Computed values

Q: What does PET-OMAD-S (machine-learned potential) give for Cd4 Ge3 N8 Si1 in P4̄, tetragonal?
A: The elastic constant C44 is 101.0 GPa, the Poisson's ratio (Hill average) is 0.306, the longitudinal speed of sound in a polycrystal is 6.207 km/s, the transverse speed of sound in a polycrystal is 3.282 km/s and the elastic Debye temperature is 468.4 K.

Task: estimate the DFT-PBEsol result for ordered Sn₀.₂₅Si₀.₇₅O₂ in C2, monoclinic (+3% biaxial strain in the (001) plane) (remark: doubtful: the cell's symmetry or starting geometry may have kept it from a lower structure).
Answer: lowest optical phonon at the zone centre (negative if imaginary) 54.50 cm⁻¹

Task: estimate the DFT (r2SCAN) result for ordered HgS₀.₂₅Se₀.₇₅ in C2/m, monoclinic.
Answer: density 9.612 g/cm³, mean distance to the nearest neighbour 2.811 Å, lattice constant a 13.37 Å, lattice constant b 4.018 Å, lattice constant c 6.993 Å and β of the conventional cell 99.73 °

Task: estimate the hybrid DFT (HSE06) result for Ti2FeIr2PdAl2 in P-4m2.
Answer: magnetic moment 0.08 μB/atom

Q: What does r2SCAN+rVV10 give for Cl4 H2 Pb2 in P2₁/c, monoclinic?
A: The hole mass (harmonic mean over directions) is 1.153 m_e.

Task: estimate the PET-OMAD-S (machine-learned potential) result for ordered GaP₀.₂As₀.₈ in R3̄m, rhombohedral.
Answer: lowest optical phonon at the zone centre (negative if imaginary) 48.38 cm⁻¹

Q: What does hybrid DFT (HSE06) give for Sb4N6O in Pnnm?
A: The density is 4.155 g/cm³, the mean distance to the nearest neighbour is 1.923 Å, the lattice constant a is 7.027 Å, the lattice constant b is 8.109 Å, the lattice constant c is 8.236 Å and the mean distance from the Sb site to its 4 nearest neighbours is 1.947 Å.

Task: estimate the WC result for ordered AlP₀.₅Sb₀.₅ in Ama2, orthorhombic.
Answer: calculated band gap 0.70 eV

Task: estimate the AM05 result for intermetallic Fe₄Pt₃Mn in Pmmm, orthorhombic.
Answer: density of states within about 0.2 eV of the Fermi level 0.970 states/eV per atom, spin polarisation near the Fermi level -53.18 % and largest spin moment on one atom 3.322 μB

Q: What does PET-MAD-S 1.6 (machine-learned potential) give for Al2 Ga1 In3 N5 P1 in Cm, monoclinic?
A: The formation energy is -0.52 eV/atom.

Q: What does DFT (LDA) give for PdAuCu3 in C2/c (+3% shear strain between [010] and [100])?
A: The density of states within about 0.2 eV of the Fermi level is 0.302 states/eV per atom.

Task: estimate the SevenNet-l3i5 (machine-learned potential) result for intermetallic Au₃Cu in Pmmn, orthorhombic (+1.6% biaxial strain in the (001) plane).
Answer: energy relative to the unstrained cell 2.967 meV/atom and mean in-plane stress, positive in tension 1.751 GPa

Q: What does DFT (LDA) give for C3H6N8 in P-1?
A: The hole mass (harmonic mean over directions) is 2.708 m_e.

Task: estimate the PBEsol+DMFT result for the rhodium cobalt germanide Rh₂CoGe in I4/mmm, tetragonal (on the lattice of Rh2CoPb).
Answer: largest lasting moment of a d shell in the paramagnet 1.887 μB and largest instantaneous moment of a d shell 2.018 μB

Q: What does r2SCAN+D3(BJ) give for Mo1 Se1 Te1 in Pm, monoclinic (-1% biaxial strain in the (001) plane)?
A: The calculated band gap is 0.00 eV.

Task: estimate the TPSS result for the iridium tungsten oxide IrWO₄ in I4₁md, tetragonal.
Answer: density of states within about 0.4 eV of the Fermi level 0.472 states/eV per atom

Q: What does WC give for intermetallic HfAgZn₂ in Fm3̄m, cubic (remark: without LO-TO splitting)?
A: The highest zone-center phonon is 187 cm-1.

Task: estimate the DFT (r2SCAN) result for PbRh2S6 in P-31m.
Answer: density of states within about 0.2 eV of the Fermi level 0.513 states/eV per atom

Task: estimate the DFT (r2SCAN) result for In1 Sb2 Sn1 in P4/mmm, tetragonal.
Answer: volume 28.5 Å³/atom

Q: What does PET-OMat-S (machine-learned potential) give for Zr6FeCu5 in Immm?
A: The bulk modulus is 119 GPa.

Task: estimate the hybrid DFT (HSE06) result for the indium gallium aluminum phosphide In₂Ga₃Al₂P₇ in R3m, rhombohedral.
Answer: formation energy -0.49 eV/atom

Task: estimate the DFT (LDA) result for the strontium titanium niobium oxide Sr₂TiNbO₆ in Fm3̄m, cubic.
Answer: calculated band gap 0.00 eV

Q: What does DFT (LDA) give for the potassium nickel rhodium chloride KNiRhCl₆ in P3̄1c, trigonal (remark: doubtful: it includes the strain energy of another functional's geometry)?
A: The energy relative to the P312 order is -0.055 meV/atom.

Q: What does DFT-PBEsol give for In1 Li2 Na1 Rb4 Te4 in I4̄2m, tetragonal?
A: The hole mass (harmonic mean over directions) is 0.620 m_e, the shear modulus (Hill average) is 3.53 GPa, the Young's modulus (Hill average) is 9.95 GPa, the elastic constant C11 is 30.17 GPa and the elastic constant C12 is 9.56 GPa.